Simulation summary

formula & space group & functional & bandwidth of the spin-wave dispersion [meV] \\
\hline
Au1 Cr1 Ti2 & No. 123 & r2SCAN & 467 \\
Sc12Co6Al & Im-3 & r2SCAN & 317 \\